Ge (germanium) (Fd-3m), ordered alloy with Bi substituting for 1 of 16 Ge atoms, F-43m Ge15Bi simulation cell, zero net charge by RPBE -> average cell edge a reduced to the host unit cell 5.945 Å
TiN (titanium mononitride) (Fm-3m), ordered alloy with B substituting for 1 of 8 N atoms, neutral Ti8N7B cell of symmetry Fm-3m by RPBE -> average cell edge a reduced to the host unit cell 4.302 Å
Cu (Fm-3m), ordered alloy with Si on 1 of 16 Cu sites, neutral Cu15Si cell of symmetry Im-3m by RPBE -> average cell edge a reduced to the host unit cell 3.673 Å